Computed values

Within PET-MAD-S 1.6 (machine-learned potential), stannite CZGSe in I-42m is found to have a directionally averaged lattice thermal conductivity κ_L at 300 K of 6.160 W m-1 K-1, a κ_ph(300 K) perpendicular to the c axis of 6.249 W m-1 K-1, a lattice thermal conductivity κ_L along c at 300 K of 5.983 W m-1 K-1 and an isotropic average of the lattice thermal conductivity tensor at 300 K in the absence of isotopic disorder of 6.244 W m-1 K-1. When Cu2ZnGeSe4 (phase not stated) is measured, the thermal conductivity is 3.21 W/(m K) (300 K).
GaAl3P2As2 in Amm2 (at 4 GPa) was studied in PET-OMat-S (machine-learned potential), where its directionally averaged lattice thermal conductivity κ_L at 300 K equals 35.77 W m-1 K-1 and its isotropic average of the lattice thermal conductivity tensor at 300 K in the absence of isotopic disorder equals 36.38 W m-1 K-1.